compound, symmetry, system, functional, Pt Bader charge [e], "Pt site moment, m(Pt) [μ_B]", defect relaxation volume [Å³], closest Pt-B contact [Å], closest Pt-Ta contact [Å]
TaB2, "P6/mmm, no. 191", Pt_Ta defect, r2SCAN, -0.47, 0, 5.1, 2.12, 2.63